Simulation summary

Crystal, Symmetry, Case, Functional, M_tot(host cell + one Li atom) − M_tot(host cell) [μB]
NiPt3Si4, P21/m, interstitial Li, r²SCAN, 0.00
V3C2 (vanadium carbide), "Cmcm, No. 63", interstitial lithium (Li_i), r²SCAN, 0.00